First-principles data

According to ωB97X-D3(BJ), gaseous NsBu2 (name: di-sec-butylaminyl radical) has a highest Hirshfeld spin population among the CH3 groups of 0.06, a Hirshfeld spin population per CH2 group of 0.01, a Hirshfeld spin population per CH group of 0.05 and a N Hirshfeld spin population of 0.74.